cubic MgScAu2 (Fm-3m), (110) surface, 11.7 Å thin film; HSE12s; computed VBM–CBM gap: 0.00 eV